Computed values

Crystal  Space group  System  Functional  Result
NiAg2Sn2  P-6m2  -  HSE12  frequency of the lowest Γ-point optical mode (negative values denote imaginary frequencies) 74.31 cm-1
CSi$_6$Sn  P3m1  at a pressure of 15 GPa  PET-MAD-S 1.6 (machine-learned potential)  cell volume per atom 16.7 Å3/atom